Calculated properties

According to GFN1-xTB (tight binding), a neutral Sn-on-Ge antisite (site 5 of 5) in SnGe11 (C222) (24-atom cell) has a density of states within about 0.4 eV of the Fermi level of 0.076 states/eV per atom.

According to WC, the point defect Zn$_\text{Cu}$ in Al$_2$CoCu (Fm$\bar{3}$m) (1-in-8 replacement) has a density of states within about 0.4 eV of the Fermi level of 0.511 states/eV per atom.

According to HSE06, the point defect Sb$_\text{Bi}$ in Bi$_2$Pd$_3$S$_2$ (I2$_1$3) (1-in-8 replacement) has a density of states within about 0.4 eV of the Fermi level of 0.200 states/eV per atom.

According to SCAN+rVV10, Mg substituting for Bi in BiInNi2O6 (R3) (1 in 4) has a density of states within about 0.4 eV of the Fermi level of 0.213 states/eV per atom, a spin polarisation near the Fermi level of 54.02 %, a net spin moment of the cell of 7.002 μB and a largest spin moment on one atom of 1.434 μB.